Computed values

Within r2SCAN+rVV10, a loss peak (mostly the O-H stretch of weakly hydrogen-bonded OH bonded to Si; the higher in wavenumber of 2 such) in the infrared difference spectrum (after less before, reacting groups only, field normal to the surface, 20 cm-1 line width) of the step O-HfCl3* + NH3 → O-HfCl2(NH2)* + HCl (earlier: HfCl4 binds at O-H and loses Cl as HCl) on α-cristobalite SiO₂(101) with a single-silanol density of 4.9 nm⁻² (simulation cell of 1.6 nm²) (remark: not checked against measurements; the product may have lower forms) is found to have an IR band strength lost per cell, taken as that of one line with the same peak amplitude of 2.7 km/mol.
A loss peak (mostly the Si-H stretch of SiH bonded to three Si) in the infrared difference spectrum (after less before, reacting groups only, field normal to the surface, 20 cm-1 line width) of the step Si-H* + HfCl4 → Si-HfCl3* + HCl on Si(110) slab with a single H atom adsorbed on every top-layer atom (simulation cell of 1.3 nm²) was studied in r2SCAN+rVV10 (remark: not checked against measurements; this method's intensities are noisy on Si and Ge, and weak ones by twofold or more; the product may have lower forms), where its IR band strength lost per cell, taken as that of one line with the same peak amplitude equals 9.4 km/mol.
Within r2SCAN+rVV10, a loss peak (mostly the antisymmetric N-H stretch of weakly hydrogen-bonded NH2 bonded to Si) in the infrared difference spectrum (after less before, reacting groups only, field normal to the surface, 20 cm-1 line width) of the step N-H* + SiMe3(NMe2) → N-SiMe2(NMe2)* + CH4 on β-Si₃N₄(0001) functionalized with NH₂ at 6.0/nm² and NH at 6.0/nm² (simulation cell of 1.5 nm²) (remark: not checked against measurements; the product may have lower forms) is found to have an IR band strength lost per cell, taken as that of one line with the same peak amplitude of 10 km/mol.